DFT results

crystal & symmetry & method & net magnetization [μ_B/atom] \\
\hline
Magnéli phase V5O9 & P-1, no. 2 & AM05 & 0.5 \\